## AgPbSF in #100
HSE results
calculated direct band gap: 2.59 eV